Computed values

A Ga atom (bonded to 5 O at 1.84 to 2.11 Å) in Ga-Zn-O in the amorphous phase (Ga:Zn at. ratio 1:5) (defect-free, quenched sample 3) was studied in LAK on r²SCAN geometries (remark: such values missed their lab check; a learned potential made the glass), where its gallium-71 quadrupolar coupling C_Q equals 8.3 MHz.

Within LAK on r²SCAN geometries, a Ga atom (bonded to 4 O; 3.02 Å from the defect) at interstitial H (charge +1; as a hydroxyl; nearest metals Ga at 2.4 Å, Ga at 2.4 Å, Ga at 2.8 Å, Zn at 2.9 Å and Ga at 3.0 Å) in amorphous Ga-Zn oxide (Ga:Zn = 5:1) (remark: such values missed their lab check; a learned potential made the glass) is found to have a gallium-71 quadrupolar coupling C_Q of -9.1 MHz.

A Ga atom (bonded to 4 O; 2.29 Å from the defect) at interstitial H (charge -1; as H on metal; nearest metals In at 1.8 Å, Ga at 1.9 Å, Ga at 2.3 Å, In at 2.6 Å and Ga at 3.7 Å) in amorphous oxide with a metal composition of In:Ga:Zn = 3:2:1 was studied in r2SCAN (remark: such values missed their lab check; a learned potential made the glass; usually not the lowest form at this charge; includes a lasting rearrangement of the glass), where its gallium-71 quadrupolar coupling C_Q equals 18.6 MHz and its electric field gradient asymmetry parameter equals 0.40.

Within r²SCAN with semicore states, a Ga atom (bonded to 5 O at 1.80 to 2.08 Å) in In-Ga-O in the amorphous phase (In:Ga at. ratio 1:5) (defect-free, quenched sample 5) (remark: such values missed their lab check; a learned potential made the glass) is found to have a gallium-71 quadrupolar coupling C_Q of -31.3 MHz.

Within LAK on r²SCAN geometries, a Ga atom (with a share of the trapped electrons; neighbours O at 1.85, 1.85 and 1.88 Å; nearest metal In at 2.64 Å; 2.77 Å from the defect) at interstitial H (charge -1; as a hydroxyl; nearest metals In at 2.5 Å, In at 2.7 Å, In at 2.7 Å, In at 2.7 Å and In at 2.8 Å) in In-Ga-O in the amorphous phase (In:Ga at. ratio 2:1) (remark: such values missed their lab check; a learned potential made the glass; metals trap two of the electrons, and in HSE06 such forms are almost never as stable as charge +1; includes a lasting rearrangement of the glass) is found to have a gallium-71 quadrupolar coupling C_Q of 8.9 MHz and an electric field gradient asymmetry parameter of 0.64.

Within r2SCAN, a Ga atom (bonded to 4 O; 2.92 Å from the defect) at interstitial H (charge -1; as a hydroxyl; nearest metals Zn at 2.2 Å, Zn at 2.5 Å, Ga at 2.5 Å, Ga at 2.7 Å and Ga at 2.7 Å) in Ga-Zn-O in the amorphous phase (Ga:Zn at. ratio 2:1) (remark: such values missed their lab check; a learned potential made the glass; the structure isn't a minimum in HSE06; metals trap two of the electrons; includes a lasting rearrangement of the glass) is found to have a gallium-71 quadrupolar coupling C_Q of 4.7 MHz and an electric field gradient asymmetry parameter of 0.66.

A Ga atom (bonded to 4 O at 1.80 to 1.89 Å) in Ga-Zn-O in the amorphous phase (Ga:Zn at. ratio 1:1) (defect-free, quenched sample 5) was studied in r²SCAN with semicore states (remark: such values missed their lab check; a learned potential made the glass), where its gallium-71 quadrupolar coupling C_Q equals -20.5 MHz.

Within HSE06 on r²SCAN geometries, a Ga atom (bonded to 4 O; to 5 O without the defect; 3.95 Å from the defect) at interstitial H (charge -1; as a hydroxyl; nearest metals Ga at 2.3 Å, Ga at 2.6 Å, In at 2.6 Å, Ga at 2.7 Å and In at 2.7 Å) in In-Ga-O in the amorphous phase (In:Ga at. ratio 1:1) (remark: such values missed their lab check; a learned potential made the glass; metals trap two of the electrons, and in HSE06 such forms are almost never as stable as charge +1; includes a lasting rearrangement of the glass) is found to have a gallium-71 quadrupolar coupling C_Q of -21.2 MHz.

A Ga atom (bonded to 4 O and 1 H; to 5 O without the defect; 1.92 Å from the defect) at an O vacancy holding one H (charge +1; as H on metal; the missing O was bonded to 3 Ga; nearest metals Ga at 1.9 Å, Ga at 2.0 Å, Ga at 2.4 Å, Ga at 2.8 Å and Ga at 3.6 Å) in amorphous Ga2O3 was studied in LAK on r²SCAN geometries (remark: such values missed their lab check; a learned potential made the glass), where its gallium-71 quadrupolar coupling C_Q equals 22.2 MHz.

Within LAK on r²SCAN geometries, a Ga atom (bonded to 4 O; 3.02 Å from the defect) at an O vacancy (charge +2; the missing O was bonded to 1 Ga and 2 Zn; nearest metals Ga at 1.9 Å, Zn at 2.6 Å, Zn at 3.0 Å, Ga at 3.0 Å and Zn at 3.6 Å) in Ga-Zn-O in the amorphous phase (Ga:Zn at. ratio 1:2) (remark: such values missed their lab check; a learned potential made the glass) is found to have a gallium-71 quadrupolar coupling C_Q of 18.4 MHz.

A Ga atom (bonded to 4 O; 3.93 Å from the defect) at an O vacancy (charge +2; the missing O was bonded to 1 In and 3 Zn; nearest metals Zn at 2.2 Å, In at 2.3 Å, Zn at 2.3 Å, Zn at 2.9 Å and Zn at 3.7 Å) in amorphous oxide with a metal composition of In:Ga:Zn = 5:1:6 was studied in HSE06 on r²SCAN geometries (remark: such values missed their lab check; a learned potential made the glass; includes a lasting rearrangement of the glass), where its gallium-71 quadrupolar coupling C_Q equals -17.4 MHz.

A Ga atom (bonded to 4 O at 1.84 to 1.87 Å) in amorphous oxide with a metal composition of In:Ga:Zn = 2:3:1 (defect-free, quenched sample 3) was studied in LAK on r²SCAN geometries (remark: such values missed their lab check; a learned potential made the glass), where its gallium-71 quadrupolar coupling C_Q equals -13.4 MHz.

A Ga atom (bonded to 4 O; 3.70 Å from the defect) at an O vacancy holding one H (charge +1; as H on metal; the missing O was bonded to 3 Ga; nearest metals Ga at 1.7 Å, Ga at 1.9 Å, Ga at 2.2 Å, In at 3.2 Å and Ga at 3.7 Å) in In-Ga-O in the amorphous phase (In:Ga at. ratio 1:2) was studied in r2SCAN (remark: such values missed their lab check; a learned potential made the glass; includes a lasting rearrangement of the glass), where its gallium-71 quadrupolar coupling C_Q equals -18.7 MHz and its electric field gradient asymmetry parameter equals 0.29.

A Ga atom (bonded to 4 O at 1.83 to 1.92 Å) in In-Ga-O in the amorphous phase (In:Ga at. ratio 3:1) (defect-free, quenched sample 6) was studied in LAK on r²SCAN geometries (remark: such values missed their lab check; a learned potential made the glass), where its gallium-71 quadrupolar coupling C_Q equals 15.7 MHz.

A Ga atom (bonded to 5 O at 1.85 to 2.26 Å) in amorphous oxide with a metal composition of In:Ga:Zn = 1:4:1 (defect-free, quenched sample 3) was studied in r²SCAN with semicore states (remark: such values missed their lab check; a learned potential made the glass), where its gallium-71 quadrupolar coupling C_Q equals -19.6 MHz.

A Ga atom (with a share of the trapped electrons; neighbours O at 1.92, 1.93 and 1.97 Å; nearest metal Zn at 2.63 Å; 1.55 Å from the defect) at an O vacancy holding one H (charge -1; as H on metal; the missing O was bonded to 1 In, 2 Ga and 1 Zn; nearest metals Ga at 1.5 Å, Zn at 1.7 Å, In at 2.4 Å, Ga at 2.5 Å and Ga at 2.9 Å) in InGaZnO4 in the amorphous phase was studied in r2SCAN (remark: such values missed their lab check; a learned potential made the glass; it may ionize in a larger cell; metals trap two of the electrons, and in HSE06 such forms are almost never as stable as charge +1), where its gallium-71 quadrupolar coupling C_Q equals 21.7 MHz and its electric field gradient asymmetry parameter equals 0.74.

A Ga atom (bonded to 4 O; 3.46 Å from the defect) at an O vacancy holding one H (charge -1; as H on metal; the missing O was bonded to 2 Ga and 1 Zn; nearest metals Ga at 1.5 Å, Ga at 1.7 Å, Zn at 2.1 Å, Zn at 3.2 Å and Zn at 3.4 Å) in amorphous oxide with a metal composition of In:Ga:Zn = 1:1:2 was studied in HSE06 on r²SCAN geometries (remark: such values missed their lab check; a learned potential made the glass; metals trap two of the electrons, and in HSE06 such forms are almost never as stable as charge +1), where its gallium-71 quadrupolar coupling C_Q equals 11.6 MHz.

A Ga atom (bonded to 5 O at 1.90 to 2.00 Å) in amorphous In-Ga-Zn oxide (In:Ga:Zn = 2:1:3) (defect-free, quenched sample 3) was studied in LAK on r²SCAN geometries (remark: such values missed their lab check; a learned potential made the glass), where its gallium-71 quadrupolar coupling C_Q equals 22.4 MHz.